RbPb2I4Br (I4/mcm) was studied in G0W0 with the Bethe-Salpeter equation (from r2SCAN), where its calculated G0W0+BSE optical gap equals 3.49 eV, its lowest direct exciton energy (G0W0+BSE) equals 3.56 eV and its calculated excitonic binding energy entering the optical bandgap equals 0.23 eV. Within DFT (r2SCAN), the (001) surface of KNaGe2O5 (P21/c) is found to have an ionisation energy of 4.77 eV. Fe(NO3)2 (P2_1/c) was studied in r2SCAN+U+rVV10, where its largest atom-resolved magnetic moment equals 3.49 μ_B, its μ0M equals 0.00 T and its energy advantage of parallel spin alignment over the best alternative arrangement equals -1 meV per magnetic atom. Within r2SCAN+U, Ca6Fe5Ge5O24 (I4_1/a) is found to have a volume per atom of 11.8 Å^3/atom. AgVO4 (C2/c) was studied in r2SCAN+U, where its volume per atom equals 14.3 Å^3/atom. The (211) face of Cd16PdTe16 (I-43m) was studied in DFT (r2SCAN) (remark: may be polar), where its γ_surf equals 0.41 J m⁻². Within hybrid DFT (HSE06), Zn2Ni3O8 (C2/m) is found to have a calculated smallest direct gap of 2.42 eV, a density ρ of 5.74 g cm⁻³ and an E_compound − E_competing phases of 195 meV atom⁻¹. The (11-23) face of Zr2WRe3 (R-3m) was studied in DFT (r2SCAN), where its electron work function equals 4.27 eV. Within hybrid DFT (HSE06), GaVO4 (P-1) is found to have a volume per atom of 12.6 Å^3/atom. LiAgF4 (I4/mcm) was studied in hybrid DFT (HSE06), where its calculated band-gap energy equals 3.08 eV. CuGa15As15I (Cm) was studied in r2SCANh, where its E_compound − E_competing phases equals 46 meV atom⁻¹. Within r2SCAN+rVV10, Nd3As4Se3 (Pm) is found to have a volume per atom of 23.7 Å^3/atom. Ba6Sr21O26 (Fm-3m) was studied in DFT (r2SCAN), where its shear modulus G equals 50 GPa and its Young modulus equals 126 GPa. Within band alignment (HSE06, as a correction to r2SCAN), the (010) face of M'-YTaO4 (P2/c) (against: SiC) is found to have a HSE06 conduction band offset relative to cubic SiC of 1.35 eV, a HSE06 valence band offset (hole barrier) from cubic SiC of 2.11 eV and a HSE06 limiting barrier height for carriers from cubic SiC at the most stable facet of 1.35 eV. Within DFT (r2SCAN), the (110) face of enargite-type Cu3PSe4 is found to have a γ_surf of 0.20 J m⁻². Within r2SCAN+rVV10, ReTe2 (P-1) is found to have a heat of formation of -0.10 eV per atom. Within DFT (r2SCAN), GdSn22SbO48 (Cmm2) (remark: the magnetic order is undecided) is found to have a largest atom-resolved magnetic moment of 6.82 μ_B, a μ0M of 0.09 T and an energy advantage of parallel spin alignment over the best alternative arrangement of 0.0 meV per magnetic atom. Within DFT (r2SCAN), Ba8Sr7Eu(O2)16 (P1) is found to have a density ρ of 5.24 g cm⁻³, an E_compound − E_competing phases of 59 meV atom⁻¹ and a cohesive energy Ec of 4.61 eV per atom. geikielite (MgTiO3) (R-3) was studied in r2SCANh, where its calculated smallest direct gap equals 5.04 eV, its density ρ equals 3.93 g cm⁻³ and its E_compound − E_competing phases equals -19 meV atom⁻¹. Measurements on MgTiO3 (R-3) find a band gap of 3.7 eV (298 K) and a density of 3.84 g/cm³ (rhombohedral). Within r2SCAN+U, Y7Ni8AlF40 (P2) is found to have a volume per atom of 13.9 Å^3/atom. ZrNb2C2 (R-3m) was studied in DFT (r2SCAN), where its density ρ equals 7.29 g cm⁻³, its E_compound − E_competing phases equals 21 meV atom⁻¹, its cohesive energy Ec equals 7.49 eV per atom and its DOS at EF equals 0.26 per eV per atom. The (0001) face of Ni9Si2As (P-3m1) (slab: large) was studied in DFT (r2SCAN), where its energy of adsorption of H2O (r²SCAN meta-GGA) equals -0.46 eV, its energy of adsorption of NH3 (r²SCAN meta-GGA) equals -1.00 eV and its H2O adsorption energy minus NH3 adsorption energy with the r2SCAN meta-GGA functional equals 0.54 eV. Within DFT (r2SCAN), Ti6Sn3C4 (P-6m2) is found to have a bulk modulus of 147 GPa. Ba4Ni3Cr(P2O7)4 (P1) was studied in r2SCAN+U, where its volume per atom equals 13.1 Å^3/atom. Within DFT (r2SCAN), Ru2AlAs (P2_1) is found to have a total magnetic moment per atom of 0.00 μB/atom. The (102) face of CdZnSn2N4 (I-4) was studied in r2SCAN+rVV10, where its γ_surf equals 1.83 J m⁻². Within DFT (r2SCAN), Ga36AsN35 (P3m1) is found to have a calculated band-gap energy of 1.74 eV. Ga3Mo2S7 (P-6) was studied in vdW-DF3-opt2, where its total magnetic moment per atom equals 0.00 μB/atom. Within DFT (r2SCAN), Ti5N4 (P-3m1) is found to have a density ρ of 5.23 g cm⁻³, a cohesive energy Ec of 6.52 eV per atom and a DOS at EF of 0.418 per eV per atom. Within r2SCAN+rVV10, the (100) face of MgHf3O (Pm-3m) is found to have a γ_surf of 1.74 J m⁻². Rb2ZrTe3O12 (R-3m) was studied in DFT (r2SCAN), where its density ρ equals 5.06 g cm⁻³, its E_compound − E_competing phases equals -91 meV atom⁻¹ and its cohesive energy Ec equals 4.44 eV per atom. SrCdO2 (R-3m) was studied in hybrid DFT (HSE06), where its total magnetic moment per atom equals 0.00 μB/atom.